DyAlO3 (Pnma); r²SCAN+rVV10; atomic volume 10.1 Å³ per atom
Ir4La8Ca (I4/m, No. 87); r²SCAN; atomic volume 28.7 Å³ per atom